GGA-PBEsol gives ordered Ga0.5In0.5S0.5Se0.5 [R3m, #160] a volume of 21.2 Å³/atom. SevenNet-0 (machine-learned potential) gives BaAg2SiSe4 [I-42m, #121] a volume of 27.3 Å³/atom. r2SCAN meta-GGA predicts that SnGe2STe2 [P3m1] (at 4 GPa) has a volume of 24.7 Å³/atom. PET-OMat-S (machine-learned potential) gives FePdPt2 [P4/mmm] a volume of 14.8 Å³/atom.